Calculated properties

According to DFT (r2SCAN), an O atom (bonded to 2 In and 1 Ga; 3.90 Å from the defect) at an O vacancy holding two H (charge +2; as one H on metal and a hydroxyl; the missing O was bonded to 1 In, 1 Ga and 1 Zn; nearest metals Ga at 1.8 Å, In at 2.1 Å, Zn at 2.6 Å, Ga at 3.1 Å and Zn at 3.8 Å) in low-density a-InGaZnO4 (ρ = 4.75 g/cm³) (remark: not checked against measurements; a learned potential made the glass; without the cell's charged background, about 0.2 eV higher per unit of positive charge; with the core hole its sign may differ) has an initial-state chemical shift of the O 1s binding energy from its mean in the defect-free film of 0.02 eV and an initial-state O 1s core-level binding energy shift relative to the same atom in the defect-free structure of 0.40 eV.